DFT results

Crystal	Symmetry	Method	Result
BiTi	P4/nmm	DFT-PBE	formation energy -0.18 eV per atom
SbSeBr	Pnma	r2SCAN+D4	net magnetic moment 0.00 μB per atom
WTcCl7	C2/m	r2SCAN+U	net magnetic moment 0.00 μB per atom
SmPd6In	P4/mmm	DFT-r2SCAN	density 11.12 g/cm³; energy above competing phases 19 meV/atom; states at Fermi level 0.53 per eV per atom
ordered K0.5Na0.5AuO2	C2/m	r2SCAN+rVV10	bulk modulus 68 GPa
NaEu2InS4	I-42m	r2SCAN+rVV10	density 5.32 g/cm³; energy above competing phases 150 meV/atom; cohesive energy 4.27 eV/atom; states at Fermi level 0.09 per eV per atom
ZrFeH3	Cmcm	DFT-r2SCAN	volume 8.0 Å³ per atom
MoNCl3	P-1	DFT-r2SCAN	electronic permittivity by r2SCAN 4.30
ordered Cs0.5Na0.5Te	I4/mcm	r2SCAN+rVV10	density 4.14 g/cm³; energy above competing phases 140 meV/atom; cohesive energy 2.58 eV/atom
ClLuO	Pmmn	rev-vdW-DF2	density 5.99 g/cm³; energy above competing phases 60 meV/atom
AlB6Lu2	Pmma	DFT-PBE	volume 10.3 Å³ per atom
ClMoO	P2_1/m	r2SCAN+rVV10	density 4.76 g/cm³; energy above competing phases 209 meV/atom; cohesive energy 4.86 eV/atom